Simulation summary

formula, case, theory, remark, result
CH3C(CH2)NCH2 on (010)-oriented NiSi with a mixed Ni/Si terminating layer (crystal axes chosen so that b < a < c), -, r2SCAN+rVV10//rev-vdW-DF2, the same calculation in rev-vdW-DF2 missed its lab check on binding energies, harmonic free energy of adsorption at 10 Pa (200 °C) -2.49 eV; harmonic free energy of adsorption at 10 Pa (300 °C) -2.19 eV; harmonic free energy of adsorption at 10 Pa (400 °C) -1.89 eV
amorphous InGaZnO_x (In/Ga/Zn molar ratio 4/1/1), "Ga atom (bonded to 4 O; 2.61 Å from the defect) at an O vacancy (charge +2; the missing O was bonded to 2 In and 1 Ga; nearest metals In at 2.3 Å, Ga at 2.6 Å, In at 2.8 Å, Zn at 3.0 Å and In at 3.8 Å)", DFT-r2SCAN, such values missed their lab check; a learned potential made the glass, quadrupole coupling C_Q of ⁷¹Ga 27.0 MHz; field-gradient asymmetry η 0.69
2H-MoTe2 (P63/mmc) with a substitutional As_Te density of 4.1×10²⁰ cm⁻³ (1.56% of the Te sublattice), "bulk layered host at its undoped r2SCAN+rVV10 lattice constants, regularly spaced neutral dopants, without spin-orbit effects", r2SCAN on r2SCAN+rVV10 geometries, not checked against measurements; the sampled k-points may miss some valleys, Fermi level below the valence band edge (undoped host with as many holes in jellium) 0.120 eV
m-ZrO2, "nitrogen-nitrogen pair (N(O)–N(O)), charge +1, spin 1/2, on the O site with 3 Zr at a mean 2.09 Å and the O site with 3 Zr at a mean 2.09 Å, about C1 symmetry, nucleus: Zr with 6 O at 2.04 to 2.30 Å and 1 N at 2.22 Å, 3.07 Å from the atom with the most spin", r2SCAN on HSE06 geometries, the isotropic part is numerically unsure by about 3 MHz; the isotropic part lacks core polarization; in a test radical the isotropic part was over 25% off the all-electron value, isotropic ⁹¹Zr hyperfine coupling a -51.0 MHz